DFT results

| crystal | system | method | remark | result |
|---|---|---|---|---|
| α-cristobalite SiO₂(101) surface with 4.9 single silanol groups per nm² | band of the O-H stretch of OH bonded to Si (one mode per cell) at the reacting site after the step O-H* + SiMe3(OMe) → O-SiMe2(OMe)* + CH4, lateral cell size 1.6 nm² | rev-vdW-DF2 | such values missed their lab check in r2SCAN+rVV10; the product may have lower forms | harmonic wavenumber 3651 cm-1 |
| Ru(0001) with hcp-site O at one-quarter-monolayer coverage in a (2×2) arrangement | band of the symmetric Ti-N stretch of N bonded to two C and Ti (one mode per cell) at the reacting site after the step Ti(NMe2)4 → Ti(NMe2)3* + NMe2*, lateral cell size 1.0 nm² | r2SCAN+rVV10 | such values missed their lab check in r2SCAN+rVV10; the product may have lower forms | harmonic wavenumber 552 cm-1; harmonic wavenumber with D in place of H 503 cm-1 |